First-principles data

anatase TiO2 with 1 Be for Ti and 2 Ta for Ti in 16 formula units, lowest arrangement found, stress-free, space group P1, the ideal anatase cell's axes a ≤ b; DFT-LDA (remark: not checked against measurements; includes local shifts around the defects); mean polar displacement Δ_Ti along a 0.002 Å; average polar displacement of Ti along b 0.012 Å; c component of the average Ti polar displacement 0.009 Å
SrTiO3/BaZrO3 superlattice (perovskite structure, (110) orientation), 3 and 1 cation planes in turn, stress-free, space group Pmc21, pseudocubic axes a ≤ b; DFT-LDA (remark: not checked against measurements; its symmetry isn't settled; omits the quantum motion that keeps real SrTiO3 non-polar); mean polar displacement Δ_Ti along a 0.000 Å; average polar displacement of Ti along b 0.000 Å; c component of the average Ti polar displacement 0.135 Å
(Sb, N) co-doped rutile TiO2 with 2 Sb replacing Ti and 2 N replacing O in 8 formula units, minimum-energy arrangement among those tried, cell and ions relaxed to zero stress, Imm2, a ≤ b along the undistorted rutile axes; DFT-LDA (remark: not checked against measurements; functionals disagree on whether it's polar; undoped rutile TiO2 comes out much too soft; includes local shifts around the defects); mean polar displacement Δ_Ti along a 0.000 Å; average polar displacement of Ti along b 0.000 Å; c component of the average Ti polar displacement 0.039 Å
rutile-type TiO2, (110) film strained 50% of the way to the lattice of IrO2, space group Cmm2, the ideal rutile cell's axes a ≤ b; DFT-LDA (remark: not checked against measurements; undoped rutile TiO2 comes out much too soft); mean polar displacement Δ_Ti along a 0.000 Å; average polar displacement of Ti along b 0.000 Å; c component of the average Ti polar displacement 0.101 Å
(Pb, H) co-doped rutile TiO2 (1 Ti-site Pb and 2 interstitial H in 8 f.u.), space group Cm, lowest-energy configuration sampled, fully relaxed at zero pressure, a ≤ b in the parent rutile frame; DFT (PBEsol) (remark: not checked against measurements; undoped rutile TiO2 comes out much too soft; includes local shifts around the defects); mean polar displacement Δ_Ti along a 0.008 Å; average polar displacement of Ti along b 0.024 Å; c component of the average Ti polar displacement 0.000 Å; formal-charge ionic polarization 2.5 μC cm⁻²
rutile TiO2 codoped with 2 In_Ti and 2 Ta_Ti per 8 f.u., lowest arrangement found, stress-free, space group Ima2, the ideal rutile cell's axes a ≤ b; DFT-LDA (remark: not checked against measurements; undoped rutile TiO2 comes out much too soft; includes local shifts around the defects); mean polar displacement Δ_Ti along a 0.000 Å; average polar displacement of Ti along b 0.000 Å; c component of the average Ti polar displacement 0.056 Å; formal-charge ionic polarization 9.5 μC cm⁻²
rutile TiO2 with 1 Mg for Ti and 1 O vacancy in 8 formula units, lowest arrangement found, (110) film clamped to the lattice of IrO2, space group P1, the ideal rutile cell's axes a ≤ b; DFT-LDA (remark: not checked against measurements; functionals disagree on whether it's polar; for one orientation of the dopants; undoped rutile TiO2 comes out much too soft; includes local shifts around the defects); mean polar displacement Δ_Ti along a 0.000 Å; average polar displacement of Ti along b 0.015 Å; c component of the average Ti polar displacement 0.182 Å
Hf-alloyed SrTiO3 perovskite with 1 Hf on the Ti sublattice per 4 formula units, epitaxial (110) film, +2% in-plane biaxial strain, P1 symmetry, axes apc ≤ bpc; DFT (PBEsol) (remark: not checked against measurements; for one orientation of the dopants; omits the quantum motion that keeps real SrTiO3 non-polar; includes local shifts around the defects); mean polar displacement Δ_Ti along a 0.062 Å; average polar displacement of Ti along b 0.069 Å; c component of the average Ti polar displacement 0.108 Å